DFT results

When an SnS-type monolayer of GeS (at -4% biaxial strain, relaxed from a polar start) is calculated with r2SCAN+rVV10 (remark: not checked against measurements), the shortest Ge-S distance (Ge with 5 neighbors) is 2.37 Å and the longest Ge-S distance (Ge with 5 neighbors) is 3.28 Å.

When gaseous GeS2⁺ (doublet, cation of: germanium disulfide) is calculated with ωB97X-D3(BJ), the shortest Ge-S distance (center to ligand) is 1.960 Å, the longest Ge-S distance (center to ligand) is 2.063 Å and the S-Ge-S angle is 180 degrees.